Computed values

[r2SCAN+rVV10] HgGa2Se2 in No. 166 (remark: At 298 K the displacement of Hg is too large for harmonic theory to hold): r.m.s. amplitude of thermal vibration of Hg along the c-axis at T = 298 K = 0.192 Å, u_rms,⊥c(Hg, 298 K) = 0.477 Å, r.m.s. amplitude of thermal vibration of Ga along the c-axis at T = 298 K = 0.131 Å, u_rms,⊥c(Ga, 298 K) = 0.114 Å, r.m.s. amplitude of thermal vibration of Se along the c-axis at T = 298 K = 0.144 Å, u_rms,⊥c(Se, 298 K) = 0.104 Å
[r2SCAN] beta-gallia, O 1s XPS peak, reference: IrO2, in space group 136: binding energy EB (E_VBM = 0) = 528.65 eV, core-level shift = -1.35 eV, initial-state contribution to the core-level shift = -3.24 eV, screening contribution to ΔEB = 1.89 eV